r2SCAN run on W6Nb8O7 (space group P4/mmm) finished: bulk modulus = 264 GPa
r2SCAN run on CuAu-ordered AlGaN2, temperature: 300 finished: phonon thermal conductivity along the c axis at 300 K from r2SCAN Boltzmann transport calculations = 115.56 W m-1 K-1
HSE06 run on V2Cu5LiS8 (space group P-42m) finished: volume per atom = 21 Å³ per atom
r2SCAN run on cesium strontium iodide (CsSrI3) (space group Cmcm) finished: DOS effective mass of electrons mde = 0.72 m₀, hole DOS mass = 2.76 m₀, closest approach in energy of the next band to the lowest conduction band in the vicinity of the CBM = 0.15 eV, effective electron mass mn* in the direction of lowest mass = 0.37 m₀, electron effective mass in the heaviest direction = 1.47 m₀, abs(Ec↑ − Ec↓) = 0.00 eV
r2SCANh run on CuTlO (space group C2/c) finished: formation energy from the elements = -0.6 eV/atom
HSE06 run on V8Th5Sr2O32 (space group P-4), temperature: 300 finished: proportion of heat-carrying phonon scattering due to 4-phonon interactions at 300 K (Peierls-Boltzmann equation, HSE06 hybrid functional) = 4.0 %, Λ50 at 300 K (phonon BTE, HSE06) = 32.7 nm
r2SCAN run on Mo2ZnGa7 (space group R-3m) (remark: the magnetic order is undecided) finished: magnetization M = 0.0 μ_B/atom
r2SCAN+rVV10 run on ZrPbS3 (space group Pnma) finished: magnetization M = 0.0 μ_B/atom
r2SCAN run on Pd2SeS3 (space group P21) finished: shear modulus μ = 22 GPa, Young's modulus E = 55 GPa
HSE06 run on Cr2Co4O9 (space group Pbcn) finished: calculated band gap Eg = 3.0 eV
r2SCAN+rVV10 run on GeSiAsP (space group R3m) finished: crystallographic density Dx = 3.84 g/cc, E_coh = 3.92 eV/atom
r2SCAN+U run on VCrF4 (space group C2/m) finished: crystallographic density Dx = 3.89 g/cc, formation energy with respect to competing phases = 19 meV/atom
r2SCAN run on GaBeBO4 (space group I2_12_12_1), (101) surface plane finished: specific surface energy = 0.7 J/m²
TASK run on HgZnGeS4 (space group I-4) finished: calculated Eg,dir^TASK − Eg,fund^TASK = 0.05 eV
r2SCAN run on L21 InPt2Sc finished: magnetization M = 0.0 μ_B/atom
HSE06 run on CuHgInTe3 (space group P2221) finished: calculated band gap Eg = 0.6 eV
r2SCAN run on tantalum hemicarbide (Ta2C) (space group Pnnm) finished: crystallographic density Dx = 15.03 g/cc, formation energy with respect to competing phases = 44 meV/atom, E_coh = 8.45 eV/atom, DOS at the Fermi level = 0.23 per eV per atom [lab value: Ta2C (hexagonal): cohesive energy 8.58 eV per atom (atomization energy from thermochemical data at 298 K); Ta2C (phase not stated): density 15.1 g/cm³ (298 K, specific gravity relative to water)]
r2SCAN+U run on CrAl4MgNa6O12 (space group Pc) (remark: the magnetic order is undecided) finished: magnetization M = 0.1 μ_B/atom
r2SCAN+U run on InMo(BO3)2 (space group R-3) finished: bulk modulus = 183 GPa
r2SCAN+rVV10 run on Y2LaCa3Se2S3I2 (space group R3m) finished: minimum plasma energy over polarizations = 0.08 eV, ratio of the second-largest to the largest principal plasma energy = 1, flat-surface absorptance averaged over the solar spectrum = 56 %, light transmittance τv of a layer of thickness 200 nm under daylight illumination = 13 %, −ε1/ε2 at 555 nm = 0.00, optical reflectance for 555 nm light = 6 %
r2SCAN+rVV10 run on PtSi2S6 (space group P-31m) finished: shear modulus μ = 33 GPa, Young's modulus E = 81 GPa
r2SCAN run on CuAlGe2As4 (space group I-4) finished: magnetization M = 0.0 μ_B/atom
G0W0@r2SCAN run on Pt3Se4 (space group R-3m), start: r²SCAN finished: hot-electron lifetime at 2 eV (G0W0) = 7.4 fs, G0W0 electron inelastic mean free path at 2 eV = 2.7 nm, G0W0 hole lifetime at 2 eV = 8.3 fs, inelastic mean free path (IMFP) of 2 eV holes from G₀W₀ = 2.4 nm, G0W0 electron inelastic mean free path at 5 eV = 1.3 nm
strained cells' levels (r2SCAN, without spin-orbit coupling) run on ZnSb2 (space group Pna2_1), temperature: 600, bands: hse06, carriers: electrons, doping: 19 finished: CBM deformation potential E_def = 1.5 eV